First-principles data

crystal, space group, case, functional, remark, result
Tm6UO12, R-3, "O vacancy, site 18f at 0.03 0.22 0.4", r2SCAN with HSE06 band edges, further charges may be stable, emission width at 300 K (hole capture at charge +1) 0.59 eV
HfSnS3, Pnma, "Sn-on-S antisite, growth environment most conducive to this defect, lattice site 4c (0.17, 0.25, 0.49)", r2SCAN+rVV10 with HSE06 band edges, further charges may be stable, formation energy with Fermi level at valence band top (charge -2) 5.15 eV
Ta0.75Nb1.25O5, C2/c, random alloy, HSE06 hybrid DFT, -, calculated band gap 4.25 eV
baddeleyite (ZrO2), -, self-localized electron, r2SCAN meta-GGA, -, trapping energy 0.09 eV; level below conduction band 0.66 eV; distortion energy 0.57 eV
MoO2(NO3)2, P21/c, "(10-1) surface, ending in half a plane of O over N, 2 O, O, Mo, O, half a plane of O and 2 O", r2SCAN+rVV10, -, tensile surface stress averaged over directions 0.0 N/m
RbBaMnO4(101) slab, Pnma, "outermost layer 2 O, subsurface Rb", r2SCAN+U, -, moment within spheres of topmost atoms (Mn) 1.52 μB
famatinite-type Cu3SbSe4, -, dilute C-on-Se substitution, r2SCAN meta-GGA, -, heat of solution at saturation 3.23 eV; change of volume -26.3 Å³ per solute atom
TlSbP2Se6, P2_1, "Se vacancy defect, Wyckoff position 2a (0.09, 0.7, 0.23)", r2SCAN+rVV10 with HSE06 band edges, further charges may be stable, unpaired electrons (charge +2) 0.00; unpaired electrons (charge +1) 1; unpaired electrons (charge 0) 0.00
CH10AlFN2O6P2, Cmcm, "O vacancy defect, Wyckoff site 16h, x = 0.08, y = 0.16, z = 0.57", r2SCAN+rVV10 with HSE06 band edges, further charges may be stable, unpaired electrons (charge +2) 0.00; unpaired electrons (charge +1) 1; unpaired electrons (charge 0) 0.00
EuRe2O8, P-3m1, -, r2SCAN+rVV10, -, layer electron affinity 4.58 eV; layer net moment 7 μB per formula unit; layer thickness between outermost nuclei 7.14 Å; layer strain when freed -1.5 %; layer spacing in the crystal 4.83 Å; shortest contact between layers 3.08 Å
enargite-type Cu3PS4, -, "Zn-on-Cu substitution, Wyckoff position 2a (0, 0.15, 0)", r2SCAN with HSE06 band edges, -, unpaired electrons (charge +1) 0.00; unpaired electrons (charge 0) 1; unpaired electrons (charge -1) 0.00
HgGeSe(010) slab, Pmn2_1, "outermost layer Hg, subsurface Ge", r2SCAN+rVV10, -, surface energy 0.35 J/m2